Calculated properties

1. Sr3Mg2Cu2P4 (P-3m1), (10-10) surface, ending in half a plane of Sr over MgCuP2, from the bulk band edges: r2SCAN (remark: The ionisation energy lies outside the usual range, so it may be wrong) EA 1.2 eV
2. delafossite AgScO2 (R-3m), (01-15) surface, ending in half a plane of Ag over O, from the bulk band edges: HSE06 EA 2.1 eV
3. C12H24MgO2 (P-1), (001) surface, ending in H over H, H2C, 3 H, C, H, H2C, H, C, H2C, C, O, MgO, HC, H2C2 and 2 H, from the bulk band edges: HSE06 EA -0.2 eV
4. Ag2Al2Se3S (C2), (001) surface, ending in Se over Al, from the bulk band edges: r2SCAN EA 4.2 eV